{"formula": "rock-salt CaO", "sg": "Fm-3m", "case": "-2.4% axial strain in the [110] direction", "xc": "HSE", "computed Eg^dir [eV]": 5.660, "E_strained − E_unstrained [meV atom⁻¹]": 5.074, "stress along the uniaxial loading direction (positive for tension) [GPa]": -4.954, "experimental value": "unstrained CaO (NaCl type, Fm-3m): smallest direct gap 6.88 eV (single crystal, 2 K, direct gap at X point)"}